Calculated properties

r²SCAN run on orthorhombic O3SrZn2 in #71 finished: volume = 12.3 A^3/atom
r²SCAN run on Na2NiH5 in P4/mmm finished: formation energy from the elements = -0.25 eV atom⁻¹
r²SCAN+U run on monoclinic In2MnNiO6 (111) in #14 finished: surface energy σ = 1.33 J/m^2
HSEsol run on Y2MnFeO6 in P21/c finished: calculated band gap = 1.74 eV
r²SCAN run on CaNi4As3 in Pnma, (101) surface, no spin finished: vacuum work function = 3.85 eV
r²SCAN run on O3-NaO2Ti finished: formation energy from the elements = -2.70 eV atom⁻¹
r²SCAN+U run on SrMn7O12 in Im-3 finished: net spin moment = 1.35 μ_B/atom
AFQMC on cohesion (with the RPA's size correction) run on trigonal BaBe2O8P2 in #164 finished: atomisation energy per atom calculated with AFQMC = 5.86 eV atom⁻¹, relative correlation contribution to the cohesive energy = 31 %
derived from diffusion Monte Carlo on cohesion (with LDA's fixed nodes) and from the RPA on formation and cohesion (on r²SCAN's orbitals) run on Ba2OI2 in Ibam finished: RPA underestimate of E_coh = 0.19 eV atom⁻¹
r²SCAN run on orthorhombic Li2FeSiO4 (lithium iron silicate) in #31 finished: density = 3.29 g/cm^3, ΔE vs. competing phases = 35 meV per atom, E_coh = 5.36 eV atom⁻¹
r²SCAN+U+rVV10 run on tetragonal CaCuF4 in #140 finished: density = 4.05 g/cm^3, ΔE vs. competing phases = -13 meV per atom
r²SCAN run on Chevrel-phase BaMo6S8 (remark: the magnetic order is undecided) finished: highest magnetic moment on any atom = 0.17 Bohr magnetons, magnetization = 0.07 T, spin polarization ratio at the Fermi energy (absolute value) = 6 %
r²SCAN+U run on hexagonal TlCu(CO3)(OH) in #176 finished: shear modulus μ = 17 GPa, Young's modulus = 43 GPa
r²SCAN run on SnVO4 in Cmmm finished: density = 5.92 g/cm^3, ΔE vs. competing phases = 35 meV per atom, E_coh = 5.40 eV atom⁻¹
r²SCAN run on rhombohedral CoF3 (cobalt trifluoride) in #167, (11-20) facet finished: surface energy σ = 0.48 J/m^2
r²SCAN run on trigonal C3Ca2MgO9 (10-10) in #159 finished: surface energy σ = 0.74 J/m^2